DFT results

Q: What does PET-OMat-S (machine-learned potential) give for Sc4Ni5Zn in P4/mmm, no. 123?
A: The lowest q = 0 optical phonon frequency ν_opt (minus sign if imaginary) is 61.95 cm-1.

Q: What does DFT (PBEsol) give for PtBi2Se in R-3m, no. 166?
A: The lowest q = 0 optical phonon frequency ν_opt (minus sign if imaginary) is 74.38 cm-1.

Task: estimate the MACE-MPA-0 (machine-learned potential) result for RuCoCu2Al6 in P3m1, no. 156.
Answer: lowest q = 0 optical phonon frequency ν_opt (minus sign if imaginary) 92.75 cm-1

Q: What does PET-OMAD-S (machine-learned potential) give for Y2GeAs in Cmcm, no. 63?
A: The lowest q = 0 optical phonon frequency ν_opt (minus sign if imaginary) is 55.77 cm-1.

Task: estimate the EAM (force field) result for Co5Pt6Cu in Cmmm.
Answer: lowest q = 0 optical phonon frequency ν_opt (minus sign if imaginary) 76.31 cm-1

Q: What does SevenNet-l3i5 (machine-learned potential) give for NiBiTe in P3m1, no. 156?
A: The lowest q = 0 optical phonon frequency ν_opt (minus sign if imaginary) is 72.00 cm-1.

Task: estimate the PET-OMat-S (machine-learned potential) result for Pb2CdSeTe2 in Imm2.
Answer: lowest q = 0 optical phonon frequency ν_opt (minus sign if imaginary) -28.32 cm-1

Q: What does DFT (PBEsol) give for Mg8Pt2Bi3 in Cmmm, no. 65?
A: The lowest q = 0 optical phonon frequency ν_opt (minus sign if imaginary) is 26.10 cm-1.

Task: estimate the PET-OMat-S (machine-learned potential) result for Nb3MoRu2 in Cmmm, no. 65.
Answer: lowest q = 0 optical phonon frequency ν_opt (minus sign if imaginary) 116.2 cm-1

Task: estimate the DFT (PBEsol) result for ScTi2Zn6 in P6/mmm.
Answer: lowest q = 0 optical phonon frequency ν_opt (minus sign if imaginary) 95.82 cm-1

Q: What does DFT (PBEsol) give for Ga5PAs2Sb2 in I-4m2?
A: The lowest q = 0 optical phonon frequency ν_opt (minus sign if imaginary) is 46.92 cm-1.

Task: estimate the DFT (PBEsol) result for ScPt2Zn2Ga2 in R-3m.
Answer: lowest q = 0 optical phonon frequency ν_opt (minus sign if imaginary) 69.25 cm-1

Task: estimate the SevenNet-0 (machine-learned potential) result for TiNi8 in I4/mmm, no. 139.
Answer: lowest q = 0 optical phonon frequency ν_opt (minus sign if imaginary) 168.7 cm-1

Task: estimate the DFT (PBEsol) result for K5H3F2 in C2/m, no. 12.
Answer: lowest q = 0 optical phonon frequency ν_opt (minus sign if imaginary) 82.17 cm-1

Task: estimate the DFT (PBEsol) result for Pd2InGa in P63/mmc, no. 194.
Answer: lowest q = 0 optical phonon frequency ν_opt (minus sign if imaginary) 70.04 cm-1

Task: estimate the PET-OMat-S (machine-learned potential) result for Mn3Fe5 in R-3m, no. 166 (remark: not the ground state).
Answer: lowest q = 0 optical phonon frequency ν_opt (minus sign if imaginary) 55.11 cm-1